DFT results

- Mo(110) surface with a 1/2 ML (2×1) oxygen overlayer in threefold sites, C atom (bonded to 3 H and O) of intact adsorbed SiMe3(OMe), coverage 0.89 per nm²: RPBE ΔSCF on r2SCAN+rVV10 geometries (remark: its lab check passed, but had no case like this; at best metastable, as a reacted form is lower) core-level C 1s binding energy (from the Fermi level, calibrated to one measured line) 286.12 eV
- amorphous SiO2 with 4.1 OH per nm², C atom (in C2H8N, which has no bond to the surface; bonded to 3 H and N; one of 2 alike) of reacted HNMe2 (turned into C2H8N (with H from the slab, with no bond to the surface)), coverage 0.69 per nm²: r2SCAN ΔSCF on r2SCAN+rVV10 geometries (remark: its lab check passed, but had no case like this; one small patch, and a learned potential made the glass; the surface is metastable, as it has a lower form; other products may be lower) core-level C 1s binding energy (from the vacuum level of the adsorbate-free surface, calibrated to one measured line) 292.20 eV
- adsorbate-free Ir (111) facet, C atom (bonded to O and S, and to Ir of the surface) of intact adsorbed COS, coverage 0.98 per nm²: RPBE ΔSCF on r2SCAN+rVV10 geometries (remark: its lab check passed, but had no case like this; at best metastable, as a reacted form is lower) core-level C 1s binding energy (from the Fermi level, calibrated to one measured line) 286.27 eV
- fluorine-passivated Si(100)-2×1 surface with a single F on every dimer atom, C atom (in C5H5N; bonded to H, C and N) of reacted pyridine (inserted into a surface Si-Si bond), coverage 0.85 per nm²: HSE06 ΔSCF on r2SCAN+rVV10 geometries (remark: other products may be lower) core-level C 1s binding energy (from the vacuum level of the adsorbate-free surface, calibrated to one measured line) 291.00 eV
- bare Pnma-NiSi(010) (shortest cell edge along b), C atom (bonded to H and 2 C, and to Ni of the surface; one of 2 alike) of intact adsorbed pyridine, coverage 0.89 per nm²: RPBE ΔSCF on r2SCAN+rVV10 geometries (remark: its lab check passed, but had no case like this; the thin slab distorts; the surface is metastable, as it has a lower form) core-level C 1s binding energy (from the Fermi level, calibrated to one measured line) 284.52 eV
- Ru(0001), with a quarter layer of O in hcp hollows (2×2), C atom (bonded to H and 2 C) of intact adsorbed Pt(MeCp)Me3, coverage 0.99 per nm²: PBEsol ΔSCF on r2SCAN+rVV10 geometries (remark: its lab check passed, but had no case like this; partly dissociated, with a bond stretched by over 18%) core-level C 1s binding energy (from the Fermi level, calibrated to one measured line) 283.39 eV
- amorphous HfO2 bearing 6.7 OH groups per square nanometer, C atom (bonded to 2 O and C) of intact adsorbed EtCOOH, coverage 0.84 per nm²: PBEsol ΔSCF on r2SCAN+rVV10 geometries (remark: its lab check passed, but had no case like this; one small patch, and a learned potential made the glass; less sure, as electrons probably drifted into a level that the hole pulls down) core-level C 1s binding energy (from the vacuum level of the adsorbate-free surface, calibrated to one measured line) 293.59 eV
- adsorbate-free Co (0001) facet, C atom (in CH3O2S; bonded to 3 H and S) of reacted MeSO3H (split into CH3O2S (on Co) and OH (on Co)), coverage 1.19 per nm²: RPBE ΔSCF on r2SCAN+rVV10 geometries (remark: its lab check passed, but had no case like this; other products may be lower) core-level C 1s binding energy (from the Fermi level, calibrated to one measured line) 285.17 eV
- bare Cu(111), C atom (in C5H5; bonded to H and 2 C) of reacted MgCp2 (split into C5H5Mg (on Cu) and C5H5 (on Cu)), coverage 1.14 per nm²: RPBE ΔSCF on r2SCAN+rVV10 geometries (remark: its lab check passed, but had no case like this; other products may be lower) core-level C 1s binding energy (from the Fermi level, calibrated to one measured line) 284.22 eV
- pristine (0001) facet of α-phase Al2O3, C atom (bonded to 3 H and Si; one of 3 alike) of intact adsorbed SiHMe3, coverage 0.73 per nm²: PBEsol ΔSCF on r2SCAN+rVV10 geometries (remark: its lab check passed, but had no case like this; at best metastable, as a reacted form is lower) core-level C 1s binding energy (from the vacuum level of the adsorbate-free surface, calibrated to one measured line) 289.62 eV
- clean C54-TiSi2(001), C atom (bonded to 3 H and C) of intact adsorbed BuSH, coverage 0.64 per nm²: RPBE ΔSCF on r2SCAN+rVV10 geometries (remark: its lab check passed, but had no case like this; the thin slab distorts; the surface is metastable, as it has a lower form) core-level C 1s binding energy (from the Fermi level, calibrated to one measured line) 285.41 eV
- clean RuAl(110) slab, C atom (in C6H15NSi; bonded to H, N and 2 C; one of 2 alike) of reacted SiH3(NiPr2) (split into C6H15NSi (on Al and Ru) and 2 × H (on Ru)), coverage 1.00 per nm²: PBEsol ΔSCF on r2SCAN+rVV10 geometries (remark: its lab check passed, but had no case like this; other products may be lower) core-level C 1s binding energy (from the Fermi level, calibrated to one measured line) 285.62 eV